Calculated properties

formula  system  functional  remark  smallest-magnitude principal value of the ²⁷Al hyperfine tensor [MHz]  intermediate-magnitude principal component of A(²⁷Al) [MHz]  largest-magnitude principal value of the ²⁷Al hyperfine tensor [MHz]
sapphire (aluminum oxide)  Rh interstitial defect, charge 0, spin 1/2, about C1 symmetry, nucleus: Al with 5 O at 1.78 to 2.20 Å and 1 Rh at 2.16 Å, 2.16 Å from the atom with the most spin  HSE06 hybrid DFT  the isotropic part lacks core polarization  -68.5  -68.5  -72.1
w-aluminum nitride  B atom occupying an Al lattice site complexed with a C atom occupying a N lattice site, charge 0, spin 1/2, about C1 symmetry, nucleus: Al with 3 N at 1.87 to 1.91 Å and 1 C at 2.02 Å, 2.02 Å from the atom with the most spin  HSE06 hybrid DFT  the isotropic part lacks core polarization  -4.22  -5.71  14.3